Calculated properties

We ran MS-B86bl on cubic ScTaMoIr in F-43m and found that its DOS within ~0.2 eV of EF is 0.985 states/eV per atom and its average electron speed at the Fermi level is 3.252 10⁵ m/s. When SrAu3Ge in P4/nmm is calculated with DFT (r2SCAN), the E_form is -0.56 eV atom⁻¹.